monoclinic HfO2, W_i, net spin 0 μB at charge +6 and 1 μB at charge +5
functional: DFT-r2SCAN
remark: an unsure charge correction; this method missed its lab check
transition level ε(5+/6+) measured from the VBM: 0.36 eV
transition level ε(5+/6+) measured down from the CBM: 4.23 eV

zinc-blende GaAs (F-43m), O on As's site next to Si on Ga's site, charge -1, spin 1/2, about Cs symmetry, nucleus: As with 4 Ga at 2.43 to 2.55 Å, 2.55 Å from the atom with the most spin, mean of 2 alike
functional: PBEsol on HSE06 geometries
remark: this charge is never the stable one; not a gapped ground state in this method
⁷⁵As nuclear quadrupole coupling constant: -23.0 MHz
local spin population from Voronoi analysis: 0.024 electrons

the product complex of the gas-phase protolysis PtF6 + (CH3)2NNH2 → Pt(CH3N(CH3)NH)F5 + HF, triplet
functional: ωB97X-D3(BJ)
hydrogen–fluorine distance for the bond that the reaction forms: 0.96 angstrom
Mayer bond index of the H-F bond that the reaction creates: 0.88

a free-standing (101) film of 6 cation layers cut from tetragonal (P42/nmc) Hf0.5Zr0.5O2, indexed on a 3.6 × 3.6 × 5.2 Å cell, Hf and Zr in alternate planes, with 2 H2O taken up on each face, doped with 1 Ge for Hf per 45 Å² cell, dopants in the middle layers
functional: LDA on r2SCAN+rVV10 geometries
remark: not checked against measurements; sensitive to the arrangement of H; its sign can depend on which middle layer the dopants took
vacuum-level shift on doping at the face where the level was initially higher minus that at the face where it was initially lower: -0.08 eV

wurtzite AlN (P63mc), Ga on Al's site next to Zr on Al's site, charge 0, spin 1/2, about Cs symmetry, nucleus: Al with 4 N at 1.85 to 1.90 Å, 3.25 Å from the atom with the most spin, mean of 2 alike
functional: DFT-HSE06
remark: the isotropic part lacks core polarization
²⁷Al principal hyperfine constant Aii (smallest in magnitude): 4.04 MHz
intermediate-magnitude principal component of A(²⁷Al): 5.05 MHz
principal ²⁷Al hyperfine coupling of largest magnitude: 6.63 MHz

amorphous In-Ga-Zn oxide (In:Ga:Zn = 3:1:2), O atom (neighbours Zn at 1.96 Å (which has 5 O), In at 2.10 Å (6 O), In at 2.22 Å (6 O)), defect-free, quenched sample 6, 1 eV broadening, energy scale calibrated to ZnO's measured peak
functional: LAK with a full core hole on r2SCAN geometries
remark: such values missed their lab check; a learned potential made the glass
X-ray absorption onset E_onset at the O K edge (0.25 Mb criterion): 530.98 eV
O K-edge XAS intensity-weighted average energy (IWAE, 528–548 eV): 538.45 eV
photon energy of the 1st of 4 absorption maxima at the oxygen K edge: 532.4 eV
O K-edge XAS peak position (peak 2 of 4): 533.6 eV
O K-edge absorption peak energy (3rd of 4 peaks): 537.8 eV
O K-edge NEXAFS peak position (4th of 4): 541.6 eV

reaction SiH2SiH2* → 2 SiH2* on Sc/Si-terminated ScSi(010) (axes c < a < b)
functional: rev-vdW-DF2
dTS(Si–Si) of the breaking bond: 2.77 angstrom
rigid-slab imaginary frequency at the first-order saddle point, given as a positive number: 82 cm⁻¹
q_ads(TS), net Bader charge: -1.39 e
change in forward activation energy on including zero-point energy: -0.07 eV

elementary step SiH3Cl* → SiH2Cl* + H* on CoSi(100) (Co/Si termination) precovered with 1.9 ethylcyclopentadienyl (EtCp) per nm², 1.56 nm² cell
functional: r2SCAN+rVV10//rev-vdW-DF2
remark: the same calculation in rev-vdW-DF2 missed its lab check on clean surfaces' barriers; it may split as it lands; the slab's lower magnetic state isn't used
activation energy (Ea) relative to the adsorbed reactant state: 0.51 eV

gas-phase abstraction Ti(CH3)2Cp2 + NH2 → Ti(CH2)(CH3)Cp2 + NH3
functional: r2SCAN-D4//ωB97X-D3(BJ)
remark: the same calculation in ωB97M-V missed its lab check on activation energies
enthalpic barrier at 298 K from infinitely separated reactants along the doublet reaction path: -7.5 kJ mol⁻¹

Ta5N6 (P63/mcm), Zr on Ta's site, the lowest of the inequivalent sites
functional: DFT-r2SCAN
Bader charge on Zr: 2.25 e
local magnetic moment on Zr: 0 μB
Ω_rel: 3.3 Å3
shortest zirconium-nitrogen distance: 2.18 angstrom

hydrogen at an interstitial site near the junction of monoclinic-phase ZrO2(001) and amorphous SiO2, 0.1 Å into the amorphous SiO2 from interface 1, bonded to 1 O at charge +1, bonded to 1 Si + 1 Zr at charge -1
functional: HISS
remark: one site in one model; a metastable level in HSE06; the H stays a proton, with its electrons on the stack's own atoms; a charge may be bound only by the small cell; the same calculation in HSE06 missed its lab check
(+1/0) charge transition level above the VBM of monoclinic ZrO2: 5.99 eV
(0/-1) charge transition level above the VBM of monoclinic ZrO2: 4.38 eV

PdSi (Pnma), free-standing 1.68 nm thick (100) film, 24 atomic layers, both faces Si-terminated and cut 0.97 Å above the next Pd layer, 300 K, current along [010]
functional: PBEsol on rescaled r2SCAN geometries
remark: not checked against measurements
ballistic conductance per unit width: 9.08 G₀/nm
conductance per unit cross-section in the ballistic limit: 0.422 ×10¹⁵ S/m²
ballistic conductance per unit area normalised by its bulk value: 0.846
σ/σ_bulk in the constant relaxation time approximation with τ = τ_bulk: 0.543